Simulation summary

Q: What does r²SCAN give for Bi1 O6 Sb1 Sc1 (space group P-31c, No. 163)?
A: The principal EFG component Vzz at the Bi site is -2.50 ×10²¹ V/m², the EFG asymmetry parameter η at the Bi site is 0.00, the magnitude of e²qQ/h at the Bi site is 25.5 MHz, the position of the highest-frequency peak in the bismuth NQR spectrum is 4.25 MHz, the principal EFG component Vzz at the Sc site is 3.20 ×10²¹ V/m² and the EFG asymmetry parameter η at the Sc site is 0.00.